DFT results

GaAl2Sb3 (gallium aluminum antimonide) (space group Cc, monoclinic); strained cells' levels (r2SCAN, without spin-orbit coupling); valence-band deformation potential 2.8 eV
Cu2HgSiTe3S (space group Cm, monoclinic); strained cells' levels (r2SCAN, without spin-orbit coupling); valence-band deformation potential 2.8 eV
NaSrHgBi intermetallic (space group P4_2/mmc, tetragonal), temperature: 300, bands: hse06, carriers: holes, doping: 19; strained cells' levels (r2SCAN, without spin-orbit coupling); valence-band deformation potential 2.5 eV
ZnSb2 (zinc antimonide) (space group P2_1/c, monoclinic), temperature: 600, bands: hse06, carriers: holes, doping: 19; strained cells' levels (r2SCAN, without spin-orbit coupling); valence-band deformation potential 2.6 eV
PbThTe3 (lead thorium telluride) (space group Fddd, orthorhombic), temperature: 600, bands: hse06, carriers: holes, doping: 19; strained cells' levels (r2SCAN, without spin-orbit coupling); valence-band deformation potential 1.1 eV
MgSn4Te5 (magnesium tin telluride) (space group I4/m, tetragonal), temperature: 600, bands: hse06, carriers: holes, doping: 19; strained cells' levels (r2SCAN, without spin-orbit coupling); valence-band deformation potential 3.0 eV
Ag2ZnGeTe4 (space group I-4), temperature: 900, bands: hse06, carriers: holes, doping: 19; strained cells' levels (r2SCAN, without spin-orbit coupling); valence-band deformation potential 3.0 eV
InGa12AlN14 (indium gallium aluminum nitride) (space group R3, rhombohedral); strained cells' levels (r2SCAN, without spin-orbit coupling); valence-band deformation potential 2.1 eV
Cu2O (copper oxide) (space group Pn-3m, cubic), temperature: 600, bands: hse06, carriers: holes, doping: 21; strained cells' levels (r2SCAN, without spin-orbit coupling); valence-band deformation potential 3.6 eV
MgHg2ZnTe4 (magnesium mercury zinc telluride) (space group I-42m, tetragonal), temperature: 600, bands: hse06, carriers: holes, doping: 19; strained cells' levels (r2SCAN, without spin-orbit coupling); valence-band deformation potential 1.9 eV
Ag2CdSnSe4 (space group Pc); strained cells' levels (r2SCAN, without spin-orbit coupling); valence-band deformation potential 2.7 eV
PdSiSe3 (space group C2/m, monoclinic); strained cells' levels (r2SCAN, without spin-orbit coupling); valence-band deformation potential 1.4 eV
AgScSe2 (space group P-3m1); strained cells' levels (r2SCAN, without spin-orbit coupling); valence-band deformation potential 2.1 eV
Lu3Cu3Sb4 (lutetium copper antimonide) (space group I-43d, cubic), temperature: 600, bands: hse06, carriers: holes, doping: 19; strained cells' levels (r2SCAN, without spin-orbit coupling); valence-band deformation potential 1.0 eV
Pb2P2Se6 (space group R-3, rhombohedral), temperature: 600, bands: hse06, carriers: holes, doping: 19; strained cells' levels (r2SCAN, without spin-orbit coupling); valence-band deformation potential 2.0 eV
WOBr4 (space group I4, tetragonal), temperature: 600, bands: hse06, carriers: holes, doping: 19; strained cells' levels (r2SCAN, without spin-orbit coupling); valence-band deformation potential 0.6 eV